Calculated properties

* Mg3CdO4 in C2/m, (010) surface, slab thickness = 7.7 Å: DFT (PBEsol) (remark: doubtful: it includes the strain energy of another functional's geometry) surface energy per unit area 2.11 J m-2
* TaMoN2 in P3, vanadium-for-Mo substitution (site 2 of 3), substitution level 1/9: DFT (PBEsol) mean density of states in a window of roughly ±0.4 eV centred on E_F 0.487 states/eV per atom